Q: What does HSE06 give for ScNbAl4 in F-43m?
A: The v_L (polycrystal) is 7.962 km/s, the isotropic aggregate V_S is 5.017 km/s and the Debye temperature from elastic constants is 643.6 K.

Q: What does r2SCAN give for TiWAl intermetallic in Cmcm?
A: The atomic volume is 15.6 A^3/atom.

Experimentally, unstrained SiO2 (phase not stated) has a band gap of 9.0 eV (300 K).
Q: What does r2SCAN-L give for alpha-cristobalite SiO2 in P41212 (+1% uniaxial strain along [001])?
A: The computed band gap is 5.97 eV.

Task: estimate the AM05 result for Na2PdF3Br in Amm2 (remark: doubtful: the gap is so narrow that the bands may be crossed or inverted).
Answer: computed E_g (direct) 0.107 eV

Task: estimate the PBEsol result for In2Ga2PSbAs2 in Pm.
Answer: heat of formation -0.19 eV/atom

Task: estimate the PBEsol result for RbLiZnO2 in I-4m2.
Answer: mean clamped-ion dielectric constant 3.596, long-wavelength index of refraction (isotropic average) 1.896 and birefringence (n_e − n_o) -0.098

Task: estimate the r2SCAN result for Cs4Si2As3P in Cm.
Answer: average electron effective mass 0.60 mₑ

Task: estimate the PBEsol result for Li2AuInCl6 (lithium gold indium chloride) in R3.
Answer: atomic volume 21.5 A^3/atom

Task: estimate the SOGGA result for CuAg intermetallic in P6/mmm.
Answer: bulk modulus B_0 111 GPa

Q: What does LDA give for sulvanite-type Cu3VTe4?
A: The atomic volume is 23.4 A^3/atom.

Task: estimate the PBEsol result for Hf2GaC (hafnium gallium carbide) in R-3m.
Answer: near-Fermi-level density of states (DOS, window half-width ≈ 0.2 eV) 0.272 states/eV per atom, mean Fermi velocity ⟨v_F⟩ 6.126 10⁵ m/s, Hill shear modulus 97.42 GPa, isotropic Young's modulus in the Voigt–Reuss–Hill (VRH) scheme 239.5 GPa, Drude plasma energy ħω_p averaged over directions 4.400 eV and basal-plane Drude plasma energy ħω_p 5.032 eV

Q: What does r2SCANh give for Cs2MoF5 (cesium molybdenum fluoride) in P4/mmm (remark: not the ground state)?
A: The computed band gap is 3.05 eV.